DFT results

Within PBEsol on r²SCAN geometries, Mo interstitial in a-HfAl2O5 (charge state q = +1, electron chemical potential at midgap, average over the cells' most stable sites) (remark: not checked against measurements; a learned potential made the glass; charge or spin leaves the guest in some cells; the glass settled further in some cells) is found to have an E_sol (ref. bulk Mo) of 4.17 eV and a solution energy relative to an isolated Mo atom of -2.95 eV.
Within rev-vdW-DF2 on r²SCAN+rVV10 geometries, one Ar atom in organosilicate glass (SiCOH) with two methyl groups to three Si (modelled as Si27C18O45H54) (at one cell's lowest site, centred 2.79 Å from the nearest atom of the undisturbed glass, closest contact Ar to H 2.89 Å) (remark: not checked against measurements; the glass is a bond-switching model) is found to have an incorporation energy E_inc (free-gas reference, negative means bound) of -0.23 eV.
Within r²SCAN+rVV10 on rescaled r²SCAN geometries, Cl bound to the Ta vacancy in cubic tantalum(IV) carbide [Fm-3m] (Cl next to 5 Ta and 9 C, host C displaced off the lattice sites, including the vacancy's formation, Cl taken from HCl with release of H2, removed Ta referred to the pure element) (remark: not checked against measurements) is found to have a dissolution energy neglecting zero-point vibrations of 7.98 eV and an E_sol incl. r2SCAN ZPE of 7.98 eV.
Within r²SCAN, Cu_W in trigonal tungsten hemicarbide [P-31m] (remark: not checked against measurements) is found to have a solution energy of Cu relative to bulk Cu and bulk W of 1.08 eV.
Within PBEsol on r²SCAN geometries, Li interstitial in a-Si3N4 (charge state q = +1, electron chemical potential at midgap, average over the cells' most stable sites) (remark: not checked against measurements; a learned potential made the glass; the guest binds to a flaw of the glass in some cells; the glass settled further in some cells) is found to have an E_sol (ref. bulk Li) of -1.49 eV and a solution energy relative to an isolated Li atom of -3.17 eV.
Within RPBE on r²SCAN geometries, Mo on Zr's site in ZrN [Fm-3m] (rich limits set by the pure elements or spontaneous vacancies, ignoring other compounds) (remark: not checked against measurements) is found to have a heat of solution of bulk molybdenum at the Zr-rich limit of 2.61 eV and a heat of solution of bulk molybdenum at the N-rich limit of 0.64 eV.
Mg_Cu in tetragonal copper dialuminide [I4/mcm] (rich limits from the elemental reference phases or the onset of spontaneous vacancy formation, neglecting secondary compound phases) was studied in RPBE on r²SCAN geometries (remark: not checked against measurements), where its heat of solution of bulk magnesium at the Cu-rich limit equals 1.48 eV and its heat of solution of bulk magnesium at the Al-rich limit equals 1.02 eV.
Within RPBE on r²SCAN geometries, Ag_Ti in hexagonal Ti2AlC [P6_3/mmc] (remark: not checked against measurements) is found to have a solution energy of Ag relative to bulk Ag and bulk Ti of 3.54 eV.
Within PBEsol on r²SCAN geometries, an extra Zn atom in borosilicate glass with four B to 15 Si (charge state q = +1, electron chemical potential at midgap, average over the cells' most stable sites) (remark: not checked against measurements; the glass is a bond-switching model) is found to have an E_sol (ref. bulk Zn) of 2.46 eV and a solution energy relative to an isolated Zn atom of 0.88 eV.
Within r²SCAN+rVV10, one He atom in vitreous ZrO2 (guest in the most stable position of one cell, its centre 2.43 Å from the nearest atom of the empty glass, nearest guest–host pair He–Zr at 2.48 Å) (remark: not checked against measurements; a learned potential made the glass) is found to have an incorporation energy E_inc (free-gas reference, negative means bound) of 0.18 eV and a vibrational zero-point contribution to the solution energy E_sol of 0.06 eV.
C trapped at a vacancy of Ti in Ti2N [P42/mnm] (C next to 6 Ti and 1 N, including the vacancy's formation, C taken from diamond, removed Ti referred to the pure element) was studied in r²SCAN (remark: not checked against measurements), where its dissolution energy neglecting zero-point vibrations equals 3.10 eV.
Within r²SCAN, H_i in trigonal divanadium nitride [P-31m] (ground-state configuration, H adjacent to 6 V and 2 N, H2 gas as the H reservoir) (remark: not checked against measurements) is found to have a dissolution energy neglecting zero-point vibrations of -0.08 eV and a zero-point-corrected energy of solution ΔE_sol of -0.04 eV.
Within PBEsol on r²SCAN geometries, Ru_Si in cubic cobalt disilicide [Fm-3m] (rich limits from the elemental reference phases or the onset of spontaneous vacancy formation, neglecting secondary compound phases) (remark: not checked against measurements) is found to have a heat of solution of bulk ruthenium at the Co-rich limit of 0.14 eV and a heat of solution of bulk ruthenium at the Si-rich limit of 1.01 eV.
Within optB86b-vdW on r²SCAN geometries, Sn_N in trigonal tantalum heminitride [P-31m] (energetically preferred site among the inequivalent ones) (remark: not checked against measurements) is found to have an E_sol(Sn) vs. bulk Sn and N2 of 10.18 eV.
Within PBEsol on r²SCAN geometries, Si-rich a-SiN:H (13% H) containing one added Al atom (charge state q = +1, electron chemical potential at midgap, average over the cells' most stable sites) (remark: not checked against measurements; the glass is a bond-switching model) is found to have an E_sol (ref. bulk Al) of 0.35 eV and a solution energy relative to an isolated Al atom of -3.46 eV.
Within r²SCAN on r²SCAN+rVV10 geometries, one H2 molecule in amorphous Si36F8O68 representing fluorosilicate glass (SiOF) with 7 at.% F (guest in the most stable position of one cell, its centre 3.13 Å from the nearest atom of the empty glass, nearest guest–host pair H–O at 2.92 Å) (remark: not checked against measurements; the glass is a bond-switching model) is found to have an incorporation energy E_inc (free-gas reference, negative means bound) of -0.04 eV.
an extra Al atom in organosilicate glass (SiCOH) with one methyl group to three Si (charge state q = +2, electron chemical potential at midgap, average over the cells' most stable sites) was studied in r²SCAN+rVV10 on r²SCAN geometries (remark: not checked against measurements; the glass is a bond-switching model), where its E_sol (ref. bulk Al) equals 3.03 eV and its solution energy relative to an isolated Al atom equals -0.71 eV.
an extra Na atom in organosilicate glass (SiCOH) with one methyl group to three Si (net charge 0, mean of per-cell minimum-energy sites) was studied in DD-PBE0 on r²SCAN geometries (remark: not checked against measurements; the glass is a bond-switching model), where its solution energy relative to an isolated Na atom equals 0.11 eV.
Within PBEsol on r²SCAN geometries, Pd_Ni in cubic nickel monoaluminide [Pm-3m] (rich limits from the elemental reference phases or the onset of spontaneous vacancy formation, neglecting secondary compound phases) (remark: not checked against measurements) is found to have a heat of solution of bulk palladium at the Ni-rich limit of -0.22 eV and a heat of solution of bulk palladium at the Al-rich limit of -1.34 eV.
Within rev-vdW-DF2 on r²SCAN+rVV10 geometries, one HF molecule in hydrogenated amorphous silicon carbonitride (a-SiCN:H, 21 at.% H, Si46N32C26H28 cell) (guest in the most stable position of one cell, its centre 2.07 Å from the nearest atom of the empty glass, nearest guest–host pair H–N at 1.44 Å) (remark: not checked against measurements; the glass is a bond-switching model; for the intact gas, which may also react with the glass) is found to have an incorporation energy E_inc (free-gas reference, negative means bound) of -0.89 eV.
Cu interstitial in a-MgAl2O4 (charge state q = -1, electron chemical potential at midgap, average over the cells' most stable sites) was studied in HSE06 on r²SCAN geometries (remark: not checked against measurements; a learned potential made the glass), where its solution energy relative to an isolated Cu atom equals 1.24 eV.
Ru interstitial in a-Al2SiO5 (charge state q = -1, electron chemical potential at midgap, average over the cells' most stable sites) was studied in PBEsol on r²SCAN geometries (remark: not checked against measurements; a learned potential made the glass), where its E_sol (ref. bulk Ru) equals 5.35 eV and its solution energy relative to an isolated Ru atom equals -2.42 eV.
Ag_Ti in hexagonal titanium diboride [P6/mmm] was studied in optB86b-vdW on r²SCAN geometries (remark: not checked against measurements; may not be converged with the cell's size), where its solution energy of Ag relative to bulk Ag and bulk Ti equals 6.73 eV.
Na interstitial in a-Ta3N5 (charge state q = +1, electron chemical potential at midgap, average over the cells' most stable sites) was studied in r²SCAN (remark: not checked against measurements; a learned potential made the glass), where its E_sol (ref. bulk Na) equals -2.57 eV and its solution energy relative to an isolated Na atom equals -3.65 eV.
Mg_i in a-SiCN:H ([H] = 39 at.%) (charge state q = +1, electron chemical potential at midgap, average over the cells' most stable sites) was studied in DD-PBE0 on r²SCAN geometries (remark: not checked against measurements; the glass is a bond-switching model; charge or spin leaves the guest in some cells; the glass settled further in some cells), where its solution energy relative to an isolated Mg atom equals -0.37 eV.
Within PBEsol on r²SCAN geometries, W_Ta in tetragonal Ta4N3 [I4/mmm] (ordered alloy, lowest-energy inequivalent site) (remark: not checked against measurements) is found to have a solution energy of W relative to bulk W and bulk Ta of 1.35 eV.
B bound to the Ti vacancy in orthorhombic titanium monosilicide [Pnma] (B next to 3 Si and 6 Ti, host Si displaced off the lattice sites, including the vacancy's formation, B taken from B2H6 with release of H2, removed Ti referred to the pure element) was studied in r²SCAN+rVV10 on rescaled r²SCAN geometries (remark: not checked against measurements), where its dissolution energy neglecting zero-point vibrations equals 3.76 eV and its E_sol incl. r2SCAN ZPE equals 3.41 eV.
Within RPBE on r²SCAN geometries, interstitial Ag in HfN [Fm-3m] (remark: not checked against measurements; it pushes an atom of N off its site) is found to have a dissolution energy of Ag, referenced to bulk Ag of 10.36 eV.
Within RPBE on rescaled r²SCAN geometries, N_i in hexagonal hafnium metal [P6_3/mmc] (energetically favored site, nitrogen surrounded by 6 Hf, supplied by NH3 decomposition giving off H2) (remark: the same calculation in r2SCAN missed its lab check on heats of solution) is found to have a dissolution energy neglecting zero-point vibrations of -2.60 eV and an E_sol incl. r2SCAN ZPE of -3.01 eV.
Within optB86b-vdW on r²SCAN geometries, Ru_V in hexagonal vanadium(III) nitride [P-6m2] (rich limits from the elemental reference phases or the onset of spontaneous vacancy formation, neglecting secondary compound phases) (remark: not checked against measurements) is found to have a heat of solution of bulk ruthenium at the V-rich limit of 3.49 eV and a heat of solution of bulk ruthenium at the N-rich limit of 0.75 eV.
Within HSE06 on r²SCAN geometries, an extra Ru atom in organosilicate glass (SiCOH) with CH2 as a quarter of its bridges (charge +3, Fermi level at mid-gap, mean over cells' lowest sites) (remark: not checked against measurements; the glass is a bond-switching model; charge or spin leaves the guest in some cells; an electronic state is unsure) is found to have a solution energy relative to an isolated Ru atom of 5.42 eV.
Al interstitial in a-SnO2 (charge state q = +3, electron chemical potential at midgap, average over the cells' most stable sites) was studied in DD-PBE0 on r²SCAN geometries (remark: not checked against measurements; a learned potential made the glass), where its solution energy relative to an isolated Al atom equals -12.22 eV.